Computed values

- As<sub>3</sub>Ba<sub>8</sub>H<sub>4</sub>Sb [I4mm]: HSE theoretical VBM–CBM gap 1.28 eV
- Co<sub>2</sub>Fe<sub>3</sub>Ni (110) surface [P4mm], t<sub>film</sub> = 6.9 Å: r²SCAN work function φ 4.54 eV